Formula	Symmetry	Functional	Remark	Result
barium dodecahydro-closo-dodecaborate	P31c, no. 159	r2SCAN	signs depend on the cell's orientation	piezoelectric matrix element d$_{11}$ (strain-charge form) 4.4 pC/N; piezoelectric matrix element d$_{15}$ (strain-charge form) 1.7 pC/N; piezoelectric matrix element d$_{31}$ (strain-charge form) 0.1 pC/N; piezoelectric matrix element d$_{33}$ (strain-charge form) 0.0 pC/N
Ba2MoO5	P1	r2SCAN	signs depend on the cell's orientation	piezoelectric matrix element d$_{31}$ (strain-charge form) -0.1 pC/N; piezoelectric matrix element d$_{32}$ (strain-charge form) 0.1 pC/N; piezoelectric matrix element d$_{33}$ (strain-charge form) 0.0 pC/N; piezoelectric matrix element d$_{34}$ (strain-charge form) 0.0 pC/N; piezoelectric matrix element d$_{35}$ (strain-charge form) -0.1 pC/N; piezoelectric matrix element d$_{36}$ (strain-charge form) 1.0 pC/N
Be$_{3}$Cd$_{4}$Si$_{3}$O$_{12}$Te	P$\bar{4}$3n, no. 218	r2SCAN	signs depend on the cell's orientation	piezoelectric matrix element d$_{14}$ (strain-charge form) 3.9 pC/N
MgSiAsP	Cc, no. 9	r2SCAN	signs depend on the cell's orientation	piezoelectric matrix element d$_{31}$ (strain-charge form) -3.1 pC/N; piezoelectric matrix element d$_{32}$ (strain-charge form) 3.2 pC/N; piezoelectric matrix element d$_{33}$ (strain-charge form) -0.1 pC/N; piezoelectric matrix element d$_{35}$ (strain-charge form) 0.6 pC/N
SnZr$_{3}$O$_{8}$	P$\bar{4}$3m, no. 215	r2SCAN	signs depend on the cell's orientation	piezoelectric matrix element d$_{14}$ (strain-charge form) 67.3 pC/N
RuGaSbO$_{6}$	P4$_{2}$nm, no. 102	r²SCAN and HSE06	signs depend on the cell's orientation	piezoelectric matrix element d$_{15}$ (strain-charge form) 1.1 pC/N; piezoelectric matrix element d$_{31}$ (strain-charge form) 0.1 pC/N; piezoelectric matrix element d$_{33}$ (strain-charge form) 0.1 pC/N
SmTlP$_{2}$Se$_{6}$	P2$_{1}$, no. 4	r²SCAN+rVV10 and r²SCAN	signs depend on the cell's orientation	piezoelectric matrix element d$_{34}$ (strain-charge form) -3.0 pC/N; piezoelectric matrix element d$_{36}$ (strain-charge form) -0.1 pC/N
V$_{3}$SnO$_{8}$	P1, no. 1	PBEsol+U	signs depend on the cell's orientation	piezoelectric matrix element d$_{11}$ (strain-charge form) -0.4 pC/N; piezoelectric matrix element d$_{12}$ (strain-charge form) 2.1 pC/N; piezoelectric matrix element d$_{13}$ (strain-charge form) 3.4 pC/N; piezoelectric matrix element d$_{14}$ (strain-charge form) -1.2 pC/N; piezoelectric matrix element d$_{15}$ (strain-charge form) -9.7 pC/N; piezoelectric matrix element d$_{16}$ (strain-charge form) 2.6 pC/N
Ag$_{2}$BaSiS$_{4}$	I222, no. 23	r2SCAN	signs depend on the cell's orientation	piezoelectric matrix element d$_{14}$ (strain-charge form) 1.2 pC/N; piezoelectric matrix element d$_{25}$ (strain-charge form) -9.6 pC/N; piezoelectric matrix element d$_{36}$ (strain-charge form) 2.2 pC/N
MoY$_{2}$CaO$_{6}$	P1, no. 1	r²SCAN+U and HSE06	signs depend on the cell's orientation	piezoelectric matrix element d$_{11}$ (strain-charge form) -1.2 pC/N; piezoelectric matrix element d$_{12}$ (strain-charge form) 2.1 pC/N; piezoelectric matrix element d$_{13}$ (strain-charge form) -0.6 pC/N; piezoelectric matrix element d$_{14}$ (strain-charge form) 2.3 pC/N; piezoelectric matrix element d$_{15}$ (strain-charge form) -2.8 pC/N; piezoelectric matrix element d$_{16}$ (strain-charge form) 0.7 pC/N
In$_{3}$AgP$_{2}$Se$_{2}$	P$\bar{4}$m2, no. 115	r²SCAN+rVV10 and r²SCAN	signs depend on the cell's orientation	piezoelectric matrix element d$_{15}$ (strain-charge form) 8.2 pC/N; piezoelectric matrix element d$_{31}$ (strain-charge form) 2.3 pC/N
SnPtSe	Pca2$_{1}$, no. 29	r2SCAN	signs depend on the cell's orientation	piezoelectric matrix element d$_{15}$ (strain-charge form) -3.7 pC/N; piezoelectric matrix element d$_{24}$ (strain-charge form) -0.9 pC/N; piezoelectric matrix element d$_{31}$ (strain-charge form) -1.5 pC/N; piezoelectric matrix element d$_{32}$ (strain-charge form) 0.8 pC/N; piezoelectric matrix element d$_{33}$ (strain-charge form) 0.7 pC/N
Ag$_{2}$Sr$_{2}$TeSeF$_{2}$	P4mm, no. 99	r2SCAN	signs depend on the cell's orientation	piezoelectric matrix element d$_{15}$ (strain-charge form) -0.8 pC/N; piezoelectric matrix element d$_{31}$ (strain-charge form) -0.6 pC/N; piezoelectric matrix element d$_{33}$ (strain-charge form) 1.3 pC/N
Ag2Ga2TeS3	C2	r2SCAN	signs depend on the cell's orientation	piezoelectric matrix element d$_{34}$ (strain-charge form) 7.4 pC/N; piezoelectric matrix element d$_{36}$ (strain-charge form) 6.6 pC/N
Zn$_{3}$TeS$_{2}$	Cc, no. 9	r2SCAN	signs depend on the cell's orientation	piezoelectric matrix element d$_{31}$ (strain-charge form) 0.2 pC/N; piezoelectric matrix element d$_{32}$ (strain-charge form) 0.1 pC/N; piezoelectric matrix element d$_{33}$ (strain-charge form) 0.0 pC/N; piezoelectric matrix element d$_{35}$ (strain-charge form) -0.1 pC/N
Pb$_{3}$Zn$_{3}$WO$_{14}$P$_{2}$	P321, no. 150	r2SCAN	signs depend on the cell's orientation	piezoelectric matrix element d$_{11}$ (strain-charge form) 9.3 pC/N; piezoelectric matrix element d$_{14}$ (strain-charge form) -1.7 pC/N
GaCuTeSe	Cc, no. 9	r²SCAN+rVV10 and r²SCAN	signs depend on the cell's orientation	piezoelectric matrix element d$_{11}$ (strain-charge form) -0.4 pC/N; piezoelectric matrix element d$_{12}$ (strain-charge form) 0.2 pC/N; piezoelectric matrix element d$_{13}$ (strain-charge form) -0.1 pC/N; piezoelectric matrix element d$_{15}$ (strain-charge form) 1.6 pC/N; piezoelectric matrix element d$_{24}$ (strain-charge form) -1.5 pC/N; piezoelectric matrix element d$_{26}$ (strain-charge form) 1.1 pC/N
BeCd$_{3}$S$_{4}$	P$\bar{4}$3m, no. 215	r2SCAN	signs depend on the cell's orientation	piezoelectric matrix element d$_{14}$ (strain-charge form) 6.6 pC/N
ordered CdTe$_{0.25}$Se$_{0.75}$	Pmm2, no. 25	r²SCAN+rVV10 and r²SCAN	signs depend on the cell's orientation	piezoelectric matrix element d$_{15}$ (strain-charge form) 8.6 pC/N; piezoelectric matrix element d$_{24}$ (strain-charge form) -8.7 pC/N; piezoelectric matrix element d$_{31}$ (strain-charge form) 4.2 pC/N; piezoelectric matrix element d$_{32}$ (strain-charge form) -4.1 pC/N; piezoelectric matrix element d$_{33}$ (strain-charge form) -0.2 pC/N
KSi$_{2}$BO$_{6}$	P2$_{1}$2$_{1}$2$_{1}$, no. 19	r2SCAN	signs depend on the cell's orientation	piezoelectric matrix element d$_{14}$ (strain-charge form) 2.2 pC/N; piezoelectric matrix element d$_{25}$ (strain-charge form) 2.2 pC/N; piezoelectric matrix element d$_{36}$ (strain-charge form) -1.7 pC/N
Ga$_{2}$ZnTe$_{2}$Se$_{2}$	P1, no. 1	r²SCAN+rVV10 and r²SCAN	signs depend on the cell's orientation	piezoelectric matrix element d$_{11}$ (strain-charge form) 1.5 pC/N; piezoelectric matrix element d$_{12}$ (strain-charge form) -0.5 pC/N; piezoelectric matrix element d$_{13}$ (strain-charge form) -0.5 pC/N; piezoelectric matrix element d$_{14}$ (strain-charge form) -1.2 pC/N; piezoelectric matrix element d$_{15}$ (strain-charge form) 1.1 pC/N; piezoelectric matrix element d$_{16}$ (strain-charge form) -0.2 pC/N
tribarium silicate	P$\bar{4}$3m, no. 215	r2SCAN	signs depend on the cell's orientation	piezoelectric matrix element d$_{14}$ (strain-charge form) 19.5 pC/N
CuCrV4O12	C2	r²SCAN+U and HSE06	signs depend on the cell's orientation	piezoelectric matrix element d$_{34}$ (strain-charge form) 6.5 pC/N; piezoelectric matrix element d$_{36}$ (strain-charge form) 0.2 pC/N
NbCu$_{3}$Se$_{3}$S	R3m, no. 160	r2SCAN	signs depend on the cell's orientation	piezoelectric matrix element d$_{15}$ (strain-charge form) 3.2 pC/N; piezoelectric matrix element d$_{22}$ (strain-charge form) 1.9 pC/N; piezoelectric matrix element d$_{31}$ (strain-charge form) 1.6 pC/N; piezoelectric matrix element d$_{33}$ (strain-charge form) -3.8 pC/N